## As6BIn3Y2 (Cm, monoclinic)
PET-OMat-S (machine-learned potential) results
formation enthalpy: -0.33 eV/atom

## WC-type CTa
DFT (LDA) results
formation enthalpy: -0.25 eV/atom
measured: CTa (Fm-3m): formation enthalpy = -142 kJ/mol (298 K)

## FeMnNi9Pd (Amm2, orthorhombic)
WC results
remark: doubtful: it includes the strain energy of another functional's geometry
formation enthalpy: -0.04 eV/atom

## LuTaO4 (P1)
MACE-MPA-0 (machine-learned potential) results
formation enthalpy: -3.41 eV/atom